Calculated properties

* ZnSn(BO3)2 [R-3]: r2SCAN meta-GGA principal component of the electric field gradient at the zinc site -1.72 ×10²¹ V/m², asymmetry parameter η of the Zn EFG tensor 0.00, magnitude of e²qQ/h at the Zn site 5.07 MHz, highest zero-field quadrupole resonance frequency of the Zn nuclei 1.52 MHz, principal component of the electric field gradient at the tin site -2.54 ×10²¹ V/m², asymmetry parameter η of the Sn EFG tensor 0.00
* orthorhombic U$_3$Fe$_2$Si$_7$ [Cmmm]: r2SCAN meta-GGA absorptive part of the interband relative permittivity at 0.5 eV 41, absorptive part of the interband relative permittivity at 0.75 eV 35, absorptive part of the interband relative permittivity at 1 eV 39, absorptive part of the interband relative permittivity at 1.25 eV 34, absorptive part of the interband relative permittivity at 1.5 eV 26, absorptive part of the interband relative permittivity at 2 eV 26
* cubic BaRu$_4$P$_{12}$ [Im$\bar{3}$]: r2SCAN meta-GGA absorptive part of the interband relative permittivity at 0.5 eV 26, absorptive part of the interband relative permittivity at 0.75 eV 23, absorptive part of the interband relative permittivity at 1 eV 14, absorptive part of the interband relative permittivity at 1.25 eV 8.5, absorptive part of the interband relative permittivity at 1.5 eV 6.9, absorptive part of the interband relative permittivity at 2 eV 3.6
* CrMo2Se2S4 [R3m]: HSE06 hybrid DFT calculated minimum direct band gap 0.79 eV